According to LDA, Ti (#191) (+2.4% [1-100] uniaxial strain) has an average Fermi velocity of 2.223 10⁵ m/s, an E_strained − E_unstrained of 4.960 meV per atom and an applied uniaxial stress (σ > 0 for tension) of 3.773 GPa.

According to PBEsol, Mg3Ba (#47) (remark: doubtful) has an average Fermi velocity of 4.486 10⁵ m/s.